rev-vdW-DF2 gives Al(CH3)ClI on Al/Cu-terminated η2-CuAl(001) (axis setting b < c < a) a change in zero-point vibrational energy (ZPVE) upon adsorption of 0.01 eV, a q_ads (Bader) of -0.35 e, a ΔΦ (after minus before adsorption) at one adsorbate per 1.23 nm² of 0.20 eV and a highest harmonic wavenumber of the adsorbate of 3016 cm⁻¹.